{"formula": "PtNbSe4", "sg": "P2/m, #10", "xc": "DFT-LDA", "remark": "doubtful: it includes the strain energy of another functional's geometry", "formation energy [eV/atom]": -0.46}